Calculated properties

When the (100) surface of PdNiGeSi (Pmn21) (5.0 Å film) is calculated with r²SCAN, the density of states within about 0.2 eV of the Fermi level is 0.356 states/eV per atom.
We ran GGA-PBEsol on Bi2ScFeO6 (R3, #146) and found that its largest spin moment on one atom is 3.938 μB.
We ran PBE+D3(BJ) on an atomically thin sheet of SnPtSe4 (P2/m, #10) (layer number N = 1) and found that its ionization potential is 5.42 eV.
We ran GGA-PBE on Li2TaSbO6(11-20) surface (R-3, #148) (film thickness 10.4 Å) and found that its ionization potential is 7.10 eV.